{"formula": "orthorhombic Ba2Zn2Al", "sg": "Immm", "xc": "hybrid DFT (HSE06)", "density of states within about 0.2 eV of the Fermi level [states/eV per atom]": 0.647, "shear modulus (Hill average) [GPa]": 15.33, "Young's modulus (Hill average) [GPa]": 38.77, "Poisson's ratio (Hill average)": 0.264, "longitudinal speed of sound in a polycrystal [km/s]": 3.207, "transverse speed of sound in a polycrystal [km/s]": 1.816}
{"formula": "hexagonal YSi2", "case": "+1.6% uniaxial strain along [0001], other dimensions held", "xc": "DFT-PBEsol", "density of states within about 0.2 eV of the Fermi level [states/eV per atom]": 0.579, "mean Fermi velocity [10⁵ m/s]": 7.011, "energy relative to the unstrained cell [meV/atom]": 2.110, "uniaxial stress, positive in tension [GPa]": 2.102}
{"formula": "tetragonal TiS2", "sg": "P42/mnm", "case": "at 4 GPa", "xc": "DFT (r2SCAN)", "density of states within about 0.2 eV of the Fermi level [states/eV per atom]": 0.094}
{"formula": "GaAl2NAs2", "sg": "Imm2", "xc": "DFT (r2SCAN)", "density of states within about 0.2 eV of the Fermi level [states/eV per atom]": 0.014}